At the hybrid DFT (HSE06) level, iron substituting for gallium neighboring boron substituting for gallium (Fe_Ga–B_Ga) in wurtzite GaN (charge +1, spin 3, about C1 symmetry, nucleus: Ga with 4 N at 1.93 to 1.94 Å, 4.49 Å from the atom with the most spin) (remark: a state with opposed spins is lower; not HSE06's ground state) shows a ⁶⁹Ga quadrupolar coupling constant CQ of 12.5 MHz, an asymmetry of the EFG tensor of 0.07, a ∫(ρ↑ − ρ↓) dV over the atom's Voronoi cell of -0.005 electrons, a Ns↑ − Ns↓ in the atom's PAW sphere of -0.006 electrons, a p-projected spin magnetization within the atom's PAW sphere of -0.011 electrons and an integrated d spin density inside the atomic PAW sphere of 0.009 electrons.